Simulation summary

Ga3Ru4Zr (P4/mmm) | DFT (PBEsol) | elastic modulus C33 331.1 GPa | elastic modulus C44 101.3 GPa | Poisson's ratio (Hill) 0.313 | polycrystalline longitudinal elastic wave velocity vl 5.785 km/s | S-wave velocity of the polycrystalline material 3.019 km/s | θD^el 415.3 K
GeS2Sr (R-3m) | HSE06 hybrid DFT (remark: without LO-TO splitting) | highest phonon wavenumber at q = 0 (without LO–TO splitting) 257 cm-1
Hg2Mg4S3Se3 (P3m1) | DFT (PBEsol) | calculated E_gap 0.80 eV
CN3NbW3 (P3m1) | r²SCAN+D3(BJ)-ATM | DOS within ~0.2 eV of EF 0.369 states/eV per atom